| formula | space group | case | functional | remark | result |
|---|---|---|---|---|---|
| monoclinic ZrO2 | - | V_O, in its lowest form at each charge | DD-r2SCAN | not checked against measurements | lowest principal value of the elastic dipole tensor for q = +2, EF = E_VBM (positive = expansive) -5.7 eV; middle eigenvalue of the elastic dipole tensor, charge state +2, EF at the valence band maximum (positive for lattice expansion) 1.8 eV; P1 in the +2 charge state for EF = Ev (elastic dipole principal values ordered P1 ≥ P2 ≥ P3, positive for dilatation of the crystal) 4.5 eV |
| 2H-AlN | - | V_Al–B_Al pair, in its lowest form at each charge | r2SCAN | not checked against measurements | lowest principal value of the elastic dipole tensor for q = -3, EF = E_VBM (positive = expansive) -27.4 eV; middle eigenvalue of the elastic dipole tensor, charge state -3, EF at the valence band maximum (positive for lattice expansion) 6.4 eV; P1 in the -3 charge state for EF = Ev (elastic dipole principal values ordered P1 ≥ P2 ≥ P3, positive for dilatation of the crystal) 12.7 eV |
| wurtzite GaN | - | V_Ga–Sc_Ga pair, in the lowest form on its migration path | PBEsol | a rival form or path lies close; not checked against measurements | lowest principal value of the elastic dipole tensor for q = -3, EF = E_VBM (positive = expansive) 8.3 eV; middle eigenvalue of the elastic dipole tensor, charge state -3, EF at the valence band maximum (positive for lattice expansion) 10.7 eV; P1 in the -3 charge state for EF = Ev (elastic dipole principal values ordered P1 ≥ P2 ≥ P3, positive for dilatation of the crystal) 10.8 eV |
| 4H-SiC | - | Mg_Si, in its lowest form at each charge | r2SCAN | not checked against measurements | lowest principal value of the elastic dipole tensor for q = -2, EF = E_VBM (positive = expansive) 9.2 eV; middle eigenvalue of the elastic dipole tensor, charge state -2, EF at the valence band maximum (positive for lattice expansion) 9.2 eV; P1 in the -2 charge state for EF = Ev (elastic dipole principal values ordered P1 ≥ P2 ≥ P3, positive for dilatation of the crystal) 15.4 eV |
| β-Ga2O3 | C2/m | C on O's site next to interstitial H, in its lowest form at each charge | DD-r2SCAN | not checked against measurements | lowest principal value of the elastic dipole tensor for q = +1, EF = E_VBM (positive = expansive) -0.7 eV; middle eigenvalue of the elastic dipole tensor, charge state +1, EF at the valence band maximum (positive for lattice expansion) 12.6 eV; P1 in the +1 charge state for EF = Ev (elastic dipole principal values ordered P1 ≥ P2 ≥ P3, positive for dilatation of the crystal) 15.5 eV |
| monoclinic HfO2 | P21/c | F on O's site next to Ti on Hf's site, in its lowest form at each charge | DD-r2SCAN | not checked against measurements | lowest principal value of the elastic dipole tensor for q = +1, EF = E_VBM (positive = expansive) -12.5 eV; middle eigenvalue of the elastic dipole tensor, charge state +1, EF at the valence band maximum (positive for lattice expansion) -5.8 eV; P1 in the +1 charge state for EF = Ev (elastic dipole principal values ordered P1 ≥ P2 ≥ P3, positive for dilatation of the crystal) -4.2 eV |
| diamond cubic Si | Fd-3m, No. 227 | Ni_i–Al_Si pair, in its lowest form at each charge | DD-r2SCAN | - | algebraically smallest eigenvalue of Pij, the elastic dipole tensor, in the 0 charge state (positive if the crystal expands) 2.4 eV; P2 (q = 0), elastic dipole tensor eigenvalue with P1 ≤ P2 ≤ P3 (positive for expansion) 7.5 eV; largest principal value of the elastic dipole tensor in charge state 0 (positive for lattice expansion) 10.6 eV |
| MgO | Fm-3m | interstitial H next to interstitial H, in its lowest form at each charge | DD-r2SCAN | not checked against measurements | algebraically smallest eigenvalue of Pij, the elastic dipole tensor, in the 0 charge state (positive if the crystal expands) 11.7 eV; P2 (q = 0), elastic dipole tensor eigenvalue with P1 ≤ P2 ≤ P3 (positive for expansion) 11.7 eV; largest principal value of the elastic dipole tensor in charge state 0 (positive for lattice expansion) 19.5 eV |
| HfZrO4 | Pc | S on O's site, an ordered alloy, in its lowest form at each charge | r2SCAN | not checked against measurements | lowest principal value of the elastic dipole tensor for q = +2, EF = E_VBM (positive = expansive) 7.7 eV; middle eigenvalue of the elastic dipole tensor, charge state +2, EF at the valence band maximum (positive for lattice expansion) 23.0 eV; P1 in the +2 charge state for EF = Ev (elastic dipole principal values ordered P1 ≥ P2 ≥ P3, positive for dilatation of the crystal) 25.4 eV |
| alpha-Al2O3 | - | Rh_Al, in its lowest form at each charge | DD-r2SCAN | not checked against measurements | algebraically smallest eigenvalue of Pij, the elastic dipole tensor, in the 0 charge state (positive if the crystal expands) 8.9 eV; P2 (q = 0), elastic dipole tensor eigenvalue with P1 ≤ P2 ≤ P3 (positive for expansion) 9.6 eV; largest principal value of the elastic dipole tensor in charge state 0 (positive for lattice expansion) 9.6 eV |
| monoclinic InGaZnO4 | P2/m, No. 10 | V_In–Al_Zn pair, with its cations ordered, in its lowest form at each charge | r2SCAN | not checked against measurements | lowest principal value of the elastic dipole tensor for q = -2, EF = E_VBM (positive = expansive) -8.5 eV; middle eigenvalue of the elastic dipole tensor, charge state -2, EF at the valence band maximum (positive for lattice expansion) -5.0 eV; P1 in the -2 charge state for EF = Ev (elastic dipole principal values ordered P1 ≥ P2 ≥ P3, positive for dilatation of the crystal) -4.8 eV |
| diamond (C) | - | O_C–Ge_C pair, in its lowest form at each charge | r2SCAN | - | algebraically smallest eigenvalue of Pij, the elastic dipole tensor, in the 0 charge state (positive if the crystal expands) 10.3 eV; P2 (q = 0), elastic dipole tensor eigenvalue with P1 ≤ P2 ≤ P3 (positive for expansion) 32.8 eV; largest principal value of the elastic dipole tensor in charge state 0 (positive for lattice expansion) 64.0 eV |